At the HSE06-D3(BJ)//r2SCAN+rVV10 level, the reaction GeH4(g) → GeH3* + H* (dissociative adsorption) at the two atoms of one dimer (bare Si and bare Si) on adsorbate-free Si(001)-(2×1) strained biaxially by +3.0% in the surface plane (2.51 nm² surface cell) (remark: r2SCAN+rVV10 missed its lab check on barriers) shows an activation barrier relative to the adsorbed state of 0.32 eV, a ΔETS with reactants at infinite separation as reference of -0.26 eV, a backward reaction barrier of 2.21 eV and an effective energy barrier (largest climb from any state to any later state on the path) of 0.32 eV.
According to HSE06-D3(BJ)//r2SCAN+rVV10, the etch step (*O)3SiCl + H2O(g) → (*O)2SiCl(OH) + *OH (H2O breaking the Si-O back bond) on hydroxylated α-cristobalite SiO2(101) (4.9 OH/nm², single silanols) (1.63 nm² surface cell) (remark: r2SCAN+rVV10 missed its lab check on barriers; a higher saddle may lie on the way) has an activation barrier relative to the adsorbed reactants of 1.77 eV, a saddle-point energy relative to the separated-reactant asymptote of 1.15 eV and a ΔE‡_rev of 1.14 eV.